Calculated properties

Within ωB97M-V/SMD//B3LYP-D4, the first intermediate in the aqueous cleavage of the Ge-N bond of GeF3-NHGe(OH)3 (a cluster model of the oxidised surface of a nitride of Ge) by water (3 further explicit waters, in pure water, associative path; at this point: adduct) is found to have a Ge-N Wiberg bond order (bond to the leaving group) of 0.84, a q_IAO(central Ge) of 1.84 e, an intrinsic atomic orbital (IAO) charge of the departing nitrogen of -1.10 e and a Wiberg index of the Ge–O bond just formed of 0.45.